Q: What does HSE06 hybrid DFT give for complex of one indium vacancy and 2 hydrogen atoms near the a-Al₂O₃/a-In₃GaZn₂O₈ interface (within non-crystalline In₃GaZn₂O₈, 2.3 Å from interface no. 1) (remark: one site in one model; the glass itself may hold the carrier; this method missed its lab check)?
A: The E(+2/+1) − E_V, with E_V of amorphous In₃GaZn₂O₈ is 0.86 eV and the E(+1/-1) − E_V, with E_V of amorphous In₃GaZn₂O₈ is 1.67 eV.